DFT results

crystal & system & method & remark & electron Fermi energy (EF − Ec) with the donors replaced by host atoms and their electrons compensated by jellium [eV] \\
\hline
3C-SiC (F-43m) with Se on 3.12% of the Si sites (1.5×10²¹ cm⁻³) & periodic array of neutral dopants, at the undoped r2SCAN lattice, site symmetry -43m, no spin-orbit coupling & LAK on r2SCAN geometries & not checked against measurements; another form is close in energy, and other methods may prefer it & 0.952 \\